First-principles data

BaMnCO3F2 (space group P6_3/m, #176), Cl_{O} center, 1 in 18 | r²SCAN | ΔE_sub: 4.91 eV
L12 VPd3, Zr_{V} center, 1 in 8 | MS-B86bl (remark: not the ground state; doubtful: it includes the strain energy of another functional's geometry) | ΔE_sub: -2.31 eV